{"compound": "tetragonal BGe₂P", "space_group": "No. 122", "method": "PBEsol", "hole mass (harmonic mean over directions) [m_e]": 0.218, "shear modulus (Hill average) [GPa]": 82.43, "Young's modulus (Hill average) [GPa]": 196.7, "elastic constant C11 [GPa]": 191.6, "elastic constant C12 [GPa]": 66.83, "elastic constant C13 [GPa]": 64.15}
{"compound": "LiZrRhSn", "space_group": "F-43m", "system": "-2.25% biaxial strain in the (001) plane, other dimensions held", "method": "GW (G0W0 from HSE06)", "calculated band gap [eV]": 1.86}
{"compound": "tetragonal Ag₂CaSnS₄ (silver calcium tin sulfide)", "space_group": "No. 121", "method": "PET-MAD-S 1.6 (machine-learned potential)", "bulk modulus [GPa]": 42}
{"compound": "cubic WFe₃ intermetallic", "space_group": "No. 221", "method": "OFR2", "density of states within about 0.2 eV of the Fermi level [states/eV per atom]": 0.890, "mean Fermi velocity [10⁵ m/s]": 3.408, "spin polarisation near the Fermi level [%]": -33.17, "largest spin moment on one atom [μB]": 0.854}